First-principles data

- TaNb2C (Cmmm): DFT (PBEsol) V/N 14.9 Å3/atom